At the PBEsol level, Al5YN6 (P2/m) shows a mean Al–neighbor distance (6 nearest neighbors) of 2.085 Å.
According to PBEsol, Al2ScYN4 (P1) has a mean Al–neighbor distance (6 nearest neighbors) of 2.171 Å.
According to PBE, ordered YSc0.5Al0.25In0.25N2 (P1) has a mean Al–neighbor distance (6 nearest neighbors) of 2.333 Å.
According to r²SCAN, ordered Sc0.5Al0.5N (Cm) has a mean Al–neighbor distance (6 nearest neighbors) of 2.097 Å.
According to PBEsol, GaAlSc4N6 (C2/m) has a mean Al–neighbor distance (6 nearest neighbors) of 2.117 Å and a mean Ga–neighbor distance (6 nearest neighbors) of 2.194 Å.
According to PBEsol, ordered Sc2Al0.5Ga0.5YN4 (Fmmm) has a mean Al–neighbor distance (6 nearest neighbors) of 2.141 Å.
At the r²SCAN level, ordered YAl1.5In0.5N3 (C2/m) shows a mean Al–neighbor distance (6 nearest neighbors) of 2.128 Å.
At the PBE level, AlSc2YN4 (Cmmm) shows a mean Al–neighbor distance (6 nearest neighbors) of 2.170 Å.
According to PBE, AlInScN3 (P21/m) has a mean Al–neighbor distance (6 nearest neighbors) of 2.135 Å.
According to PBE, InAlCdO4 (Imma) has a mean Al–neighbor distance (6 nearest neighbors) of 1.981 Å.
At the r²SCAN level, ordered Sc0.6Al0.2In0.2N (Cmcm) shows a mean Al–neighbor distance (6 nearest neighbors) of 2.174 Å.
At the r²SCAN level, Sc6AlIn3N10 (Amm2) shows a mean Al–neighbor distance (6 nearest neighbors) of 2.193 Å.
At the PBEsol level, Sc4InAlGa2N8 (P2/m) shows a mean Al–neighbor distance (6 nearest neighbors) of 2.135 Å and a mean Ga–neighbor distance (6 nearest neighbors) of 2.191 Å.
At the PBE level, beta-AlGaO3 (C2/m) shows a mean Al–neighbor distance (6 nearest neighbors) of 1.947 Å.
At the PBE+D3(BJ) level, AlGaCl6 (C2) shows a mean Al–neighbor distance (6 nearest neighbors) of 2.332 Å and a mean Ga–neighbor distance (6 nearest neighbors) of 2.382 Å.
At the PBE level, AlInP6O18 (P1) shows a mean Al–neighbor distance (6 nearest neighbors) of 1.905 Å.
According to LDA, Sc2AlInN4 (Pmm2) has a mean Al–neighbor distance (6 nearest neighbors) of 2.151 Å.
According to PBEsol, La2LuAlO6 (C2/m) has a mean Al–neighbor distance (6 nearest neighbors) of 1.925 Å and a mean Lu–neighbor distance (6 nearest neighbors) of 2.168 Å.
According to PBEsol, Al3Li5Ca4 (P2/m) has a mean Al–neighbor distance (6 nearest neighbors) of 2.911 Å and a mean Li–neighbor distance (6 nearest neighbors) of 2.908 Å.
According to PBE, ordered Al0.75In1.25O3 (P1) has a mean Al–neighbor distance (6 nearest neighbors) of 1.966 Å.
According to LDA, InAlSc4N6 (Cmmm) has a mean Al–neighbor distance (6 nearest neighbors) of 2.167 Å.
At the r²SCAN level, ordered Al0.25In0.75P0.25As0.5Sb0.25 (Amm2) shows a mean Al–neighbor distance (6 nearest neighbors) of 2.707 Å.
According to PBE, GaAl4YN6 (C2) has a mean Al–neighbor distance (6 nearest neighbors) of 2.103 Å.
According to PBEsol, Al6ZnAgHf4 (C2/m) has a mean Al–neighbor distance (6 nearest neighbors) of 2.624 Å.
At the PBEsol level, ordered In0.75Al0.25N (C2/m) shows a mean Al–neighbor distance (6 nearest neighbors) of 2.152 Å.
At the PBEsol level, In2AlSc3N6 (Pmm2) shows a mean Al–neighbor distance (6 nearest neighbors) of 2.181 Å.